When manganese replacing nickel at a Σ5 (310)[001] symmetrical tilt boundary in CsCl-structured NiAl (3.86 solute atoms per nm²) is calculated with LDA + Landauer transport (remark: the same calculation in r2SCAN missed its lab check on pure metals' clean boundaries; what a magnetic solute adds depends strongly on the functional; may not be converged), the specific resistance added to the clean boundary's is 0.267 fΩ m², the specific resistance is 0.817 fΩ m², the mean electron reflection probability is 45.1 % and the Landauer conductance per area is 0.5529 ×10¹⁵ S/m². We ran LAK + Landauer transport on Cl at the Σ9 (114)[11̄0] symmetric tilt grain boundary in fcc Cu (substituting for Cu, 3.69 solute atoms per nm²) (remark: the same calculation in r2SCAN missed its lab check on pure metals' clean boundaries; a lower structure may exist; the solute changed the boundary's structure; may not be converged; the boundary changed form in its last relaxation) and found that its specific resistance added to the clean boundary's is 0.34 fΩ m², its specific resistance is 0.463 fΩ m², its mean electron reflection probability is 34.3 % and its Landauer conductance per area is 0.7421 ×10¹⁵ S/m². When the 86° asymmetric grain boundary (8 9̄ 1 5)/(4 3̄ 1̄ 1̄5) containing C solute atoms in close-packed hexagonal Ru (lowest arrangement found, 7.72 solute atoms per nm²) is calculated with LAK + Landauer transport (remark: the same calculation in r2SCAN missed its lab check on pure metals' clean boundaries; the solute changed the boundary's structure; a lower structure may exist), the specific resistance added to the clean boundary's is 0.044 fΩ m², the specific resistance is 0.866 fΩ m², the mean electron reflection probability (incident from the (8 -9 1 5) grain) is 55.8 %, the mean electron reflection probability (incident from the (4 -3 -1 -15) grain) is 61.6 % and the Landauer conductance per area is 0.6784 ×10¹⁵ S/m². We ran LAK + Landauer transport on the bcc Mo Σ7(321)[1̄11] symmetric tilt GB with C solute (interstitial, 1.08 solute atoms per nm²) (remark: the same calculation in r2SCAN missed its lab check on pure metals' clean boundaries; may not be converged) and found that its specific resistance added to the clean boundary's is 0.003 fΩ m², its specific resistance is 0.805 fΩ m², its mean electron reflection probability is 48.0 % and its Landauer conductance per area is 0.5963 ×10¹⁵ S/m². When Ag substituting for Ru at the Σ3 (112)[1-10] symmetric tilt grain boundary in CsCl-type RuAl (4.59 solute atoms per nm²) is calculated with PBEsol + Landauer transport (remark: the same calculation in r2SCAN missed its lab check on pure metals' clean boundaries; the solute hardly binds there; the solute's site lies off the boundary plane; may not be converged), the specific resistance added to the clean boundary's is 0.254 fΩ m², the specific resistance is 0.876 fΩ m², the mean electron reflection probability is 54.5 % and the Landauer conductance per area is 0.6223 ×10¹⁵ S/m². We ran r²SCAN + Landauer transport on Σ5 (210)[001] symmetric tilt grain boundary of Cu3Au-type Al₃Sc with substitutional P on Sc sites (0.89 solute atoms per nm²) (remark: this method missed its lab check on pure metals' clean boundaries; may not be converged) and found that its specific resistance added to the clean boundary's is 0.42 fΩ m², its specific resistance is 1.95 fΩ m², its mean electron reflection probability is 52.9 % and its Landauer conductance per area is 0.2710 ×10¹⁵ S/m². When Cl at the Σ5 (310)[001] symmetric tilt grain boundary of Rh (fcc) (substituting for Rh, 1.09 solute atoms per nm²) is calculated with r²SCAN + Landauer transport (remark: this method missed its lab check on pure metals' clean boundaries; the solute changed the boundary's structure; may not be converged), the specific resistance added to the clean boundary's is -0.013 fΩ m², the specific resistance is 0.511 fΩ m², the mean electron reflection probability is 54.7 % and the Landauer conductance per area is 1.071 ×10¹⁵ S/m². We ran PBEsol+SOC + Landauer transport on Sc at the Σ11 (113)[11̄0] STGB of Ir (fcc) (substituting for Ir, 8.16 solute atoms per nm²) (remark: the same calculation in r2SCAN missed its lab check on pure metals' clean boundaries; may not be converged) and found that its specific resistance added to the clean boundary's is 0.92 fΩ m², its specific resistance is 1.25 fΩ m², its mean electron reflection probability is 70.7 % and its Landauer conductance per area is 0.5669 ×10¹⁵ S/m².